Calculated properties

Sn2Sb2Se5 [P-3m1], As substituting for Sb, 1 in 8 | r²SCAN+rVV10 | unit-cell parameter a 4.098 Å | c-axis length 16.62 Å | ⟨d⟩ from the doped site to its 6 NNs 2.830 Å | ΔV/V (per-atom volumes) -0.658 %
monoclinic Bi$_4$Pt$_2$Rh [C2/m, #12] | HSE03 | density of states N(E) averaged over approximately E$_F$ ± 0.4 eV 0.416 states/eV per atom
CuBC4N4 [P-43m], Cl substituting for Cu, 1 in 4 | optB88-vdW (remark: doubtful: it includes the strain energy of another functional's geometry) | substitutional energy 3.1 eV
trigonal RhNaRb$_2$Cl$_6$ [P$\bar{3}$m1, #164] | HSE06 | average volume per atom 30 Å³/atom